HfTi₂NiSi₄ (Pm, monoclinic) ((100) in-plane biaxial strain of +0.75%) was studied in r2SCAN, where its lattice constant a equals 4.889 Å, its lattice constant b equals 3.721 Å, its lattice constant c equals 6.838 Å, its density equals 6.032 g/cm³, its mean distance to the nearest neighbour equals 2.416 Å and its shortest distance from Ti to its first shell of neighbours equals 2.584 Å.